DFT results

| formula | space group | theory | result |
|---|---|---|---|
| Ca4Ni2Zn3 | C2/m | r2SCAN | interband contribution to ε2 at 3 eV 6.3; interband contribution to ε2 at 5 eV 3.4 |
| Sc4C2F | R-3m | r2SCAN | product of resistivity and electron mean free path along the least favourable axis 130 ×10⁻¹⁶ Ω m² |